Computed values

crystal  symmetry  case  method  remark  result
Mg3CdTe4  #215  uniaxially strained by -1% along [111]  HSE06  -  atomic volume 34 Å³ per atom
MgPtCuTl  F-43m  -  PET-OMAD-S (machine-learned potential)  -  elastic constant C11 106.5 GPa; elastic constant C12 109.8 GPa; elastic constant C44 48.63 GPa
CsCl-type VRu  -  uniaxially strained by +4.5% along [111]  LAK  -  mean density of states in a window of roughly ±0.2 eV centred on E_F 1.596 states/eV per atom; average Fermi velocity 3.028 10⁵ m/s; energy relative to the unstrained structure 19.91 meV/atom; uniaxial stress σ (positive in tension) 10.02 GPa
Na4TlI5  #71  -  vdW-DF3-opt1  -  formation energy from the elements -1.4 eV per atom
CuCd  #62  -  LDA  doubtful  mean density of states in a window of roughly ±0.2 eV centred on E_F 0.284 states/eV per atom
Hg5SSeTe3  #160  -  PET-MAD-S 1.6 (machine-learned potential)  -  atomic volume 32 Å³ per atom
ClF  #14  under 4.5 GPa  rVV10  -  atomic volume 15 Å³ per atom
Pd2CuAl3  #123  -  r²SCAN  -  mean density of states in a window of roughly ±0.2 eV centred on E_F 0.256 states/eV per atom; polarization-averaged intraband plasma energy 6.920 eV; basal-plane Drude plasma energy ħω_p 7.439 eV; Drude plasma frequency for light polarized along c 5.744 eV; direction-averaged ρλ 10.54 10⁻¹⁶ Ω m²; in-plane ρλ product 9.469 10⁻¹⁶ Ω m²
infinite-layer SrCuO2  -  -  HSEsol  -  mean density of states in a window of roughly ±0.2 eV centred on E_F 0.136 states/eV per atom
K2Ag2ThS4  #12  -  r²SCAN  -  lowest zone-centre optic mode frequency (negative when imaginary) 56.96 cm^-1; mean clamped-ion dielectric constant 4.957; direction-averaged n(0) 2.226
L12 NbRu3  Pm-3m  +1% uniaxial strain along [001]  PBEsol  -  atomic volume 14 Å³ per atom
Li3UO4  #139  uniaxially strained by +1% along [100]  PBEsol  -  maximum local spin moment 0.781 μ_B; energy relative to the unstrained structure 0.634 meV/atom; uniaxial stress σ (positive in tension) 1.993 GPa
Na3Li3TePo2  Imm2  +1.5% uniaxial strain along [001]  PBEsol  without LO-TO splitting  highest-frequency Γ mode without LO–TO splitting 254 cm^-1
SrCa4O5  #12  -  MACE-MPA-0 (machine-learned potential)  without LO-TO splitting  highest-frequency Γ mode without LO–TO splitting 450 cm^-1
ZnPb3Te4  #160  -  optPBE-vdW  -  atomic volume 42 Å³ per atom
LaTiNi2  #38  -  MACE-MPA-0 (machine-learned potential)  doubtful: it relaxed to a cell whose proportions differ from the given one's by over 8%  atomic volume 19 Å³ per atom